With r2SCAN with HSE06 band edges, we obtain for the point defect Mo_As in NbO(AsO4) [P4/n] (remark: further charges may be stable) a PL FWHM (300 K, hole capture, initial charge 0) of 0.69 eV. With r2SCAN with HSE06 band edges, we obtain for the point defect Si_N in c-Zr3N4 (remark: further charges may be stable) a PL FWHM (300 K, hole capture, initial charge -1) of 0.38 eV. With r2SCAN+rVV10 with HSE06 band edges, we obtain for a vanadium-for-indium substitution in Ba3InSe4Br [I4/mcm] an emission FWHM at 300 K for electron capture in charge state +1 of 0.43 eV. Calculations on the point defect Te_Sb in CdSbS2Cl [Pnma] with r2SCAN with HSE06 band edges yield a PL FWHM (300 K, hole capture, initial charge 0) of 0.49 eV.